Simulation summary

crystal & system & theory & remark & result \\
\hline
gas-phase reaction SnCl$_2$ + CH$_3$CH(CH$_3$)OH → Sn(CH$_3$CH(CH$_3$)O)Cl + HCl & - & CCSD(T)//ωB97X-D3(BJ) & - & enthalpy change from reactants to products at 298 K 39.6 kJ/mol \\
gas-phase reaction Si(CH3)2(N(CH3)2)2 + Si(OH)3(Si(OH)3) → Si(CH3)2(N(CH3)2)(Si(OH)3) + Si(OH)3(N(CH3)2) & second reactant: a molecular model of an oxygen vacancy, which is an Si-Si bond; surface modeled: silica & PBE0-D3(BJ)//ωB97X-D3(BJ) & not checked against measurements & enthalpy change from reactants to products at 298 K -7.7 kJ/mol \\
the gas-phase protolysis ScCp2Cl + HI → ScCp2I + HCl & - & ωB97M-V//ωB97X-D3(BJ) & this method missed its lab check on transition metals' reaction enthalpies & enthalpy change from reactants to products at 298 K 2.5 kJ/mol; Δ$_r$G(100 °C, 1 bar) 5.4 kJ/mol; Δ$_r$G(200 °C, 1 bar) 6.4 kJ/mol; Δ$_r$G(300 °C, 1 bar) 7.4 kJ/mol; Δ$_r$G(400 °C, 1 bar) 8.5 kJ/mol \\
gas-phase proton-transfer reaction Hf(CH$_3$O)$_4$ + HBr → Hf(CH$_3$O)$_3$Br + CH$_3$OH & - & r²SCAN-D4//ωB97X-D3(BJ) & the same calculation in ωB97M-V missed its lab check on transition metals' reaction enthalpies & enthalpy change from reactants to products at 298 K -39.0 kJ/mol \\
the gas-phase abstraction Ti(CH3)Cl3 + H → Ti(CH2)Cl3 + H2 & - & PW6B95-D3(BJ)//ωB97X-D3(BJ) & the same calculation in ωB97M-V missed its lab check on transition metals' reaction enthalpies & enthalpy change from reactants to products at 298 K -19.1 kJ/mol \\
oxidative addition Co(CO)$_3$(g) + CH$_3$OH(g) → CoH(CH$_3$O)(CO)$_3$(g) & - & PBE0-D3(BJ)//ωB97X-D3(BJ) & the same calculation in ωB97M-V missed its lab check on transition metals' reaction enthalpies; the path may end in a higher isomer of the product & enthalpy change from reactants to products at 298 K 42.8 kJ/mol \\
gas-phase ligand exchange Mo((CH3)3CN)2Cl2 + BH3 → MoH((CH3)3CN)2Cl + BH2Cl & - & PW6B95-D3(BJ)//ωB97X-D3(BJ) & not checked against measurements & enthalpy change from reactants to products at 298 K 25.7 kJ/mol \\
gas-phase silylation MnCp2 + SiH4 → Mn(SiH3)Cp + CpH & - & PW6B95-D3(BJ)//ωB97X-D3(BJ) & not checked against measurements; a ground state's spin is unsure & enthalpy change from reactants to products at 298 K 103.2 kJ/mol \\
oxidative addition of H$_2$S to Rh(acac)(CO) to form RhH(acac)(SH)(CO) in the gas phase & acac: acetylacetonate & PW6B95-D3(BJ)//ωB97X-D3(BJ) & the same calculation in ωB97M-V missed its lab check on transition metals' reaction enthalpies & enthalpy change from reactants to products at 298 K -106.7 kJ/mol \\
gas-phase proton-transfer reaction SnH$_3$(CH$_3$) + H$_2$ → SnH$_4$ + CH$_4$ & - & CCSD(T)//ωB97X-D3(BJ) & - & enthalpy change from reactants to products at 298 K -30.3 kJ/mol \\
gas-phase ligand exchange Ti(N(CH3)2)2Cl2 + BH3 → TiH(N(CH3)2)2Cl + BH2Cl & - & ωB97M-V//ωB97X-D3(BJ) & not checked against measurements & enthalpy change from reactants to products at 298 K 87.3 kJ/mol; Δ$_r$G(100 °C, 1 bar) 81.1 kJ/mol; Δ$_r$G(200 °C, 1 bar) 79.2 kJ/mol; Δ$_r$G(300 °C, 1 bar) 77.3 kJ/mol; Δ$_r$G(400 °C, 1 bar) 75.4 kJ/mol \\
gas-phase ligand exchange PtH(MeCp)(CH3)2 + SiH4 → PtH2(MeCp)(CH3) + SiH3CH3 & - & ωB97M-V//ωB97X-D3(BJ) & not checked against measurements & enthalpy change from reactants to products at 298 K -63.4 kJ/mol; Δ$_r$G(100 °C, 1 bar) -66.9 kJ/mol; Δ$_r$G(200 °C, 1 bar) -68.2 kJ/mol; Δ$_r$G(300 °C, 1 bar) -69.5 kJ/mol; Δ$_r$G(400 °C, 1 bar) -70.9 kJ/mol \\
oxidative addition Ru(CH$_2$CHCHCH$_2$)(CO)$_2$(g) + SiH$_2$Cl$_2$(g) → Ru(CH$_2$CHCHCH$_2$)(SiH$_2$Cl)Cl(CO)$_2$(g) & - & r²SCAN-D4//ωB97X-D3(BJ) & the same calculation in ωB97M-V missed its lab check on transition metals' reaction enthalpies & enthalpy change from reactants to products at 298 K -54.6 kJ/mol \\
gas-phase abstraction reaction between Cu(Me-amd) and NH$_2$ producing Cu(CH$_3$NC(CH$_2$)NCH$_3$) plus NH$_3$ & Me-amd: N,N'-dimethylacetamidinate & ωB97M-V//ωB97X-D3(BJ) & this method missed its lab check on transition metals' reaction enthalpies & enthalpy change from reactants to products at 298 K -42.5 kJ/mol; Δ$_r$G(100 °C, 1 bar) -39.9 kJ/mol; Δ$_r$G(200 °C, 1 bar) -39.5 kJ/mol; Δ$_r$G(300 °C, 1 bar) -39.3 kJ/mol; Δ$_r$G(400 °C, 1 bar) -39.1 kJ/mol \\
vapor-phase abstraction reaction of SiH(CH$_3$)$_3$ with bromine atoms producing SiH(CH$_2$)(CH$_3$)$_2$ and HBr & - & PBE0-D3(BJ)//ωB97X-D3(BJ) & - & enthalpy change from reactants to products at 298 K 53.5 kJ/mol \\
gas-phase insertion Mo((CH3)3CN)2Cl2 + SiCl2 → Mo((CH3)3CN)2(SiCl3)Cl & - & PW6B95-D3(BJ)//ωB97X-D3(BJ) & the same calculation in ωB97M-V missed its lab check on transition metals' reaction enthalpies & enthalpy change from reactants to products at 298 K -158.7 kJ/mol \\
gas-phase proton-transfer reaction Si(OCH$_3$)$_3$(OH) + H$_2$O → Si(OCH$_3$)$_2$(OH)$_2$ + CH$_3$OH & - & ωB97M-V//ωB97X-D3(BJ) & - & enthalpy change from reactants to products at 298 K 3.6 kJ/mol; Δ$_r$G(100 °C, 1 bar) -1.9 kJ/mol; Δ$_r$G(200 °C, 1 bar) -3.9 kJ/mol; Δ$_r$G(300 °C, 1 bar) -6.1 kJ/mol; Δ$_r$G(400 °C, 1 bar) -8.3 kJ/mol \\
gas-phase proton-transfer reaction Ta(CH$_3$O)(CH$_3$)$_3$Cl + CH$_3$OH → Ta(CH$_3$O)$_2$(CH$_3$)$_3$ + HCl & - & CCSD(T)//ωB97X-D3(BJ) & the same calculation in ωB97M-V missed its lab check on transition metals' reaction enthalpies & enthalpy change from reactants to products at 298 K 1.2 kJ/mol \\
gas-phase ligand exchange Ru(acac)2(CO)2 + SiH2I2 → Ru(acac)I(CO)2 + SiH2IOC(CH3)(CHC(CH3)(O)) & acac: acetylacetonate & r²SCAN-D4//ωB97X-D3(BJ) & not checked against measurements & enthalpy change from reactants to products at 298 K 42.0 kJ/mol \\
gas-phase protolysis Rh(hfac)(CO)2 + HN(CH3)2 → Rh(N(CH3)2)(CO)2 + Hhfac & Hhfac: hexafluoroacetylacetone (enol), hfac: hexafluoroacetylacetonate & r²SCAN-D4//ωB97X-D3(BJ) & the same calculation in ωB97M-V missed its lab check on transition metals' reaction enthalpies & enthalpy change from reactants to products at 298 K 135.5 kJ/mol \\
metathesis reaction Co(CH$_2$CHCH$_2$)(CO)$_3$ + Al(CH$_3$)$_3$ → Co(CH$_3$)(CO)$_3$ + Al(CH$_2$CHCH$_2$)(CH$_3$)$_2$ in the gas phase & - & PBE0-D3(BJ)//ωB97X-D3(BJ) & not checked against measurements & enthalpy change from reactants to products at 298 K 102.2 kJ/mol \\
the gas-phase insertion RhCl(CO)2 + GeH2 → Rh(GeH2Cl)(CO)2 & - & r²SCAN-D4//ωB97X-D3(BJ) & the same calculation in ωB97M-V missed its lab check on transition metals' reaction enthalpies; the bond is only partly broken in the product & enthalpy change from reactants to products at 298 K -257.1 kJ/mol \\
homogeneous gas reaction WOCl$_4$ + GeH$_2$ → WO(GeH$_2$Cl)Cl$_3$ (bond insertion) & - & PW6B95-D3(BJ)//ωB97X-D3(BJ) & the same calculation in ωB97M-V missed its lab check on transition metals' reaction enthalpies & enthalpy change from reactants to products at 298 K -175.2 kJ/mol \\
metathesis reaction YCl$_3$ + AlH(CH$_3$)$_2$ → YHCl$_2$ + Al(CH$_3$)$_2$Cl in the gas phase & - & r²SCAN-D4//ωB97X-D3(BJ) & not checked against measurements & enthalpy change from reactants to products at 298 K 61.0 kJ/mol \\
reaction MoF$_5$(g) + SiHCl$_3$(g) → Mo(SiCl$_3$)F$_4$(g) + HF(g) & - & PW6B95-D3(BJ)//ωB97X-D3(BJ) & not checked against measurements & enthalpy change from reactants to products at 298 K 70.4 kJ/mol \\
oxidative addition Pt(CH$_2$CHCH$_2$)$_2$(g) + SiHCl$_3$(g) → PtH(CH$_2$CHCH$_2$)$_2$(SiCl$_3$)(g) & - & ωB97M-V//ωB97X-D3(BJ) & this method missed its lab check on transition metals' reaction enthalpies & enthalpy change from reactants to products at 298 K -47.4 kJ/mol; Δ$_r$G(100 °C, 1 bar) 15.6 kJ/mol; Δ$_r$G(200 °C, 1 bar) 33.3 kJ/mol; Δ$_r$G(300 °C, 1 bar) 50.9 kJ/mol; Δ$_r$G(400 °C, 1 bar) 68.4 kJ/mol \\
the gas-phase protolysis Rh(NH2)2F4 + NH3 → Rh(NH2)3F3 + HF & - & PBE0-D3(BJ)//ωB97X-D3(BJ) & the same calculation in ωB97M-V missed its lab check on transition metals' reaction enthalpies; spin-contaminated & enthalpy change from reactants to products at 298 K -27.0 kJ/mol \\
gas-phase proton-transfer reaction BCl$_3$ + PH$_3$ → BCl$_2$PH$_2$ + HCl & - & ωB97M-V//ωB97X-D3(BJ) & - & enthalpy change from reactants to products at 298 K 61.5 kJ/mol; Δ$_r$G(100 °C, 1 bar) 58.4 kJ/mol; Δ$_r$G(200 °C, 1 bar) 57.3 kJ/mol; Δ$_r$G(300 °C, 1 bar) 56.0 kJ/mol; Δ$_r$G(400 °C, 1 bar) 54.6 kJ/mol \\
metathesis reaction Ti(CH$_3$)Cl$_3$ + AlI$_3$ → Ti(CH$_3$)Cl$_2$I + AlClI$_2$ in the gas phase & - & r²SCAN-D4//ωB97X-D3(BJ) & not checked against measurements & enthalpy change from reactants to products at 298 K 2.2 kJ/mol \\
gas-phase reaction Mo(MeCp)(CO)(NO) + Si(CH3)(OSiH3)3 → Mo(Si(OSiH3)3)(MeCp)(CH3)(CO)(NO) & second reactant: a molecular model of a methyl; surface modeled: a low-k organosilicate & PW6B95-D3(BJ)//ωB97X-D3(BJ) & not checked against measurements; the path may end in a higher isomer of the product & enthalpy change from reactants to products at 298 K -66.6 kJ/mol \\
RuF5 + HN(CH3)2 → Ru(N(CH3)2)F4 + HF (protonolysis, gas phase) & - & CCSD(T)//ωB97X-D3(BJ) & the same calculation in ωB97M-V missed its lab check on transition metals' reaction enthalpies & enthalpy change from reactants to products at 298 K -183.0 kJ/mol \\
metathesis reaction ZrHF$_3$ + SiH$_4$ → ZrH$_2$F$_2$ + SiH$_3$F in the gas phase & - & ωB97M-V//ωB97X-D3(BJ) & not checked against measurements & enthalpy change from reactants to products at 298 K 106.7 kJ/mol; Δ$_r$G(100 °C, 1 bar) 101.2 kJ/mol; Δ$_r$G(200 °C, 1 bar) 99.7 kJ/mol; Δ$_r$G(300 °C, 1 bar) 98.2 kJ/mol; Δ$_r$G(400 °C, 1 bar) 96.7 kJ/mol \\